Q: What does optB88-vdW give for the (010) HgBa2AsSb surface (P21/m, #11) (film thickness 4.7 Å)?
A: The E_vac − E_VBM is 3.82 eV.

Q: What does HSE06 hybrid DFT give for AlZn4 (R-3m, #166) (remark: doubtful: it includes the strain energy of another functional's geometry)?
A: The formation enthalpy is 0.04 eV atom⁻¹.

Q: What does r2SCAN meta-GGA give for a H_O center (next to 2 Ga and 1 Ta) in wolframite-type gallium orthotantalate (substituted fraction x = 1/16)?
A: The substitution energy is 5.67 eV.

Task: estimate the HSE06 hybrid DFT result for the (100) UAsS surface (P4/nmm, #129) (film thickness 3.8 Å) (remark: doubtful).
Answer: work function 5.39 eV

Q: What does r2SCAN+SOC give for MnK2H6 (Fm-3m, #225) (remark: doubtful)?
A: The electron effective mass m* is 2.40 m0.

Q: What does DFT-LDA give for Au2Sr3Ba2O8 (Fmm2, #42)?
A: The calculated energy band gap is 1.29 eV.

Task: estimate the HISS result for the (100) HgNaPS4 surface (I-4, #82) (film thickness 9.5 Å) (remark: doubtful: the cells may differ in a second way, such as a distortion that only some of them made, so their differences needn't come from the stated change).
Answer: calculated min. direct gap 4.059 eV

Q: What does r2SCAN meta-GGA give for a neutral Vac_Sb center in VTi6Sb2 (P-62m, #189) (cell size N_atoms = 27)?
A: The average outward relaxation of the first-neighbor shell around the defect is -0.018 angstrom and the max. displacement of host atoms is 0.206 angstrom.